Formula  Symmetry  Case  Functional  D(E) averaged from about 0.2 eV below to about 0.2 eV above EF [states/eV per atom]
AgSnAs  C2  -  SCAN  0.169
PtZn7  Fm-3m  +1.5% biaxial strain in the (110) plane  PBEsol+SOC  0.255